Calculated properties

## yttrium cobalt tin carbide Y2Co2SnC (Immm)
r²SCAN results
permittivity at 633 nm (ε1): 0.32
permittivity at 633 nm (ε2): 17